Simulation summary

With rMS-RPBEl, we obtain for the RuB(110) surface in I4₁md (9.0 Å thick film) (remark: doubtful: it includes the strain energy of another functional's geometry) a specific surface energy of 2.85 J/m2. Calculations on the (110) surface of Fe3Co2Pd in P4/mmm (7.7 Å film) with EAM (force field) yield a specific surface energy of 1.69 J/m2.